Computed values

* SrGe$_{2}$O$_{5}$ [P$\bar{1}$, No. 2], temperature: 600 K: r2SCAN meta-GGA median mean free path of heat carriers 8.7 nm, v$_{median}$ of heat-carrying phonons 3.2 km s⁻¹, median lifetime of heat-carrying phonons 2.5 ps
* TaPd$_{2}$ [Immm, No. 71], temperature: 600 K: r2SCAN meta-GGA median mean free path of heat carriers 6.9 nm, v$_{median}$ of heat-carrying phonons 2.2 km s⁻¹, median lifetime of heat-carrying phonons 3.4 ps
* InWO$_{4}$ [Cmmm, No. 65], temperature: 300 K: r2SCAN+U median mean free path of heat carriers 54 nm, v$_{median}$ of heat-carrying phonons 3.2 km s⁻¹, median lifetime of heat-carrying phonons 15 ps
* Zn$_{2}$PdO$_{4}$ [Imma, No. 74], temperature: 300 K: r2SCAN meta-GGA median mean free path of heat carriers 150 nm, v$_{median}$ of heat-carrying phonons 3.0 km s⁻¹, median lifetime of heat-carrying phonons 35 ps
* wurtzite aluminum arsenide [P6$_{3}$mc, No. 186], temperature: 600 K: r2SCAN meta-GGA median mean free path of heat carriers 140 nm, v$_{median}$ of heat-carrying phonons 3.0 km s⁻¹, median lifetime of heat-carrying phonons 39 ps
* Na$_{2}$MgSiO$_{4}$ [Pc, No. 7], temperature: 600 K: r2SCAN meta-GGA median mean free path of heat carriers 20 nm, v$_{median}$ of heat-carrying phonons 3.7 km s⁻¹, median lifetime of heat-carrying phonons 4.6 ps
* Ga$_{2}$TeS$_{4}$ [I4/m, No. 87], temperature: 600 K: r2SCAN+rVV10 median mean free path of heat carriers 33 nm, v$_{median}$ of heat-carrying phonons 2.3 km s⁻¹, median lifetime of heat-carrying phonons 12 ps
* Ba$_{11}$In$_{6}$O$_{3}$ [I4/mcm, No. 140], temperature: 300 K: r2SCAN meta-GGA median mean free path of heat carriers 17 nm, v$_{median}$ of heat-carrying phonons 1.7 km s⁻¹, median lifetime of heat-carrying phonons 10 ps
* SrAl$_{4}$S$_{7}$ [Pmn2$_{1}$, No. 31], temperature: 300 K: r2SCAN meta-GGA median mean free path of heat carriers 2.7 nm, v$_{median}$ of heat-carrying phonons 1.7 km s⁻¹, median lifetime of heat-carrying phonons 1.9 ps
* Sr$_{3}$NiPtO$_{6}$ [R$\bar{3}$c, No. 167], temperature: 300 K: r2SCAN+U median mean free path of heat carriers 20 nm, v$_{median}$ of heat-carrying phonons 2.9 km s⁻¹, median lifetime of heat-carrying phonons 5.9 ps
* Y2Ti2O7 [C2/m], at 300 K: r2SCAN meta-GGA median mean free path of heat carriers 17 nm, v$_{median}$ of heat-carrying phonons 3.3 km s⁻¹, median lifetime of heat-carrying phonons 4.5 ps
* FeScF6 [R-3], at 300 K: r2SCAN+U median mean free path of heat carriers 4.8 nm, v$_{median}$ of heat-carrying phonons 2.9 km s⁻¹, median lifetime of heat-carrying phonons 1.9 ps